First-principles data

Task: estimate the r²SCAN+D3(BJ) result for a sheet of titanium disulfide (P6₃mc, no. 186) (5L) (remark: doubtful: the smearing may have much effect on the result).
Answer: electron affinity (EA) 5.91 eV

Q: What does HSE06 give for the (100) AgLiSO₄ surface (I4̄, no. 82) (7.6 Å thick film)?
A: The theoretical band gap is 4.70 eV.

Q: What does r2SCAN give for the (0001) surface of Ti3Mo2 (R-3m) (13.7 Å film)?
A: The DOS within ~0.2 eV of EF is 1.172 states/eV per atom.

Q: What does r2SCAN give for K2Cd2STe2 (C2/m)?
A: The enthalpy of formation is -0.97 eV per atom.

Task: estimate the mBEEF result for the (101̄0) AlZn₂AgLa₄ surface (R3̄m, no. 166) (4.6 Å thick film).
Answer: DOS within ~0.2 eV of EF 1.170 states/eV per atom

Q: What does r2SCAN give for Cd₄Sn₄S₄TeSe₃ (Fmm2, no. 42)?
A: The volumetric mass density is 5.938 g cm⁻³, the mean nearest-neighbor separation is 2.761 Å, the cell length a is 8.209 Å, the lattice parameter b is 11.63 Å, the lattice parameter c is 16.60 Å and the average bond length from Se to its 6 closest atoms is 2.935 Å.

Task: estimate the LDA result for the (100) surface of Co3Si (Pmmn) (4.0 Å film).
Answer: DOS within ~0.2 eV of EF 1.357 states/eV per atom, electron spin polarization in an energy window around EF -64.65 % and largest local spin magnetic moment μ_spin 1.476 μB

Q: What does r2SCAN give for v_Au (q = 0) in Au₄Sc (C2/m, no. 12) (supercell of 30 atoms) (remark: doubtful: the average over energy may be far from the value at the Fermi level itself, and can even change the other way)?
A: The DOS within ~0.4 eV of EF is 0.312 states/eV per atom.

Q: What does HSE06 give for ZnCo₂Y₂ (Immm, no. 71) (remark: doubtful: it includes the strain energy of another functional's geometry)?
A: The enthalpy of formation is 0.00 eV per atom.

Q: What does PBEsol give for Se_S in Ti₅S₄ (I4/m, no. 87) (1-in-12 replacement)?
A: The substitutional energy is 0.65 eV.

Task: estimate the HSE06 result for the (11-20) surface of LiTl2GaF6 (P-3m1) (8.8 Å film).
Answer: theoretical minimum vertical band gap 6.082 eV

Q: What does SevenNet-l3i5 (machine-learned potential) give for In5NP2As2 (Cm)?
A: The ΘD (elastic) is 258.2 K.

Task: estimate the LDA result for CrVCl₄I₂ (C2/m, no. 12) (remark: not the ground state).
Answer: largest local spin magnetic moment μ_spin 2.396 μB

Task: estimate the HSE06 result for CaSrBa₂Se₄ (P2/m, no. 10).
Answer: atomic volume 32.4 A^3/atom

Task: estimate the LDA result for Nb substituting for Zr in ZrTiF6 (R-3m) (1 in 4) (remark: doubtful: the run may have ended in a false, metastable or unconverged electronic or spin state).
Answer: DOS within ~0.4 eV of EF 0.547 states/eV per atom, electron spin polarization in an energy window around EF 3.25 % and cell spin magnetic moment 0.281 μB

Task: estimate the LDA result for a sheet of SbSe₂ (R3̄m, no. 166) (1L).
Answer: cleavage energy 0.28 J/m^2

Q: What does r2SCAN give for Ca_Cd (q = 0) in Cd₂CaCs₂Te₄ (C2/m, no. 12) (supercell of 36 atoms)?
A: The theoretical width of the largest electronic gap close to EF is 2.032 eV and the theoretical occupied-unoccupied gap is 2.032 eV.

Q: What does vdW-DF-cx give for the (10-10) surface of Ti6CoS2 (P-62m) (11.6 Å film)?
A: The workfunction is 3.07 eV.

Task: estimate the r²SCAN+rVV10 result for B3P2N (Cmcm).
Answer: volumetric mass density 2.219 g cm⁻³, mean nearest-neighbor separation 1.590 Å, cell length a 8.932 Å, lattice parameter b 5.149 Å, lattice parameter c 7.054 Å and average bond length from N to its 3 closest atoms 1.456 Å

Q: What does LDA give for Ru₃V₂ (I4/mmm, no. 139)?
A: The DOS within ~0.4 eV of EF is 0.932 states/eV per atom.

Q: What does r2SCAN give for Li_Al in chalcopyrite silver aluminum sulfide (I4̄2d, no. 122) (1-in-10 replacement)?
A: The substitutional energy is 2.76 eV.

Q: What does SCAN+rVV10 give for Pb substituting for Sb in CaPt7Sb2P2 (I4/mmm) (1 in 4) (remark: doubtful: it includes the strain energy of another functional's geometry)?
A: The substitutional energy is 0.55 eV.

Q: What does HSE06 give for HgZnSe2 (P3m1)?
A: The theoretical width of the largest electronic gap close to EF is 0.471 eV and the theoretical occupied-unoccupied gap is 0.471 eV.

Task: estimate the r²SCAN+D3(BJ) result for La2GeI2 (P-3m1).
Answer: theoretical band gap 0.58 eV